{"compound": "BeHgS2", "space_group": "P-4m2, No. 115", "method": "TASK", "theoretical bandgap [eV]": 2.2}
{"compound": "ordered BaIn0.5Al1.5", "space_group": "Cm, No. 8", "method": "HSE06", "ΔEf [eV atom⁻¹]": -0.4}
{"compound": "AgBGeO4", "space_group": "I-4, No. 82", "method": "MACE-MPA-0 (machine-learned potential)", "lowest q = 0 optical phonon frequency ν_opt (minus sign if imaginary) [1/cm]": 76.38}
{"compound": "AlIn3N2PAs", "space_group": "P1, No. 1", "system": "-1% uniaxial strain along [001]", "method": "HSE06", "length of lattice vector a [Å]": 5.343, "unit-cell edge length b [Å]": 5.455, "unit-cell edge length c [Å]": 6.302, "mass per unit volume [g/cm^3]": 5.584, "average nearest-neighbor distance [Å]": 2.139, "d_min(In–first shell) [Å]": 2.194}
{"compound": "La6As2SbBi3", "space_group": "C2/m, No. 12", "system": "at 1.5 GPa", "method": "HSE06", "density of states within about 0.4 eV of the Fermi energy [states/eV per atom]": 0.112}
{"compound": "Mg2RhAl3", "space_group": "R-3m, No. 166", "method": "PET-MAD-S 1.6 (machine-learned potential)", "bulk modulus K [GPa]": 87}
{"compound": "SnZn4Se5", "space_group": "I-4m2, No. 119", "method": "HSE06", "cell volume per atom [Å³ per atom]": 26}
{"compound": "hexagonal Pd2Ge", "space_group": "P-62m", "system": "-3% biaxial strain in the (0001) plane, other dimensions held", "method": "rev-vdW-DF2", "density of states within about 0.2 eV of the Fermi energy [states/eV per atom]": 0.207, "ΔE vs. the undeformed cell [meV atom⁻¹]": 34.55, "mean biaxial stress (tension positive) [GPa]": -13.16}
{"compound": "PtCuAg2", "space_group": "P4mm, No. 99", "method": "r²SCAN", "product of resistivity and electron mean free path in the ab plane [10⁻¹⁶ Ω m²]": 8.832, "(ρλ)_c [10⁻¹⁶ Ω m²]": 12.53}
{"compound": "ScTiW4", "space_group": "F-43m, No. 216", "system": "on the lattice of ScTiFe4", "method": "r²SCAN", "theoretical bandgap [eV]": 0.0}
{"compound": "Pb6ZnSTe6", "space_group": "R3m", "method": "r²SCAN", "hole effective mass (harmonic mean over directions) [mₑ]": 0.930}
{"compound": "Ca3AsBr3", "space_group": "Pm-3m, No. 221", "method": "PBEsol", "remark": "without LO-TO splitting", "highest-frequency Γ mode without LO–TO splitting [1/cm]": 198}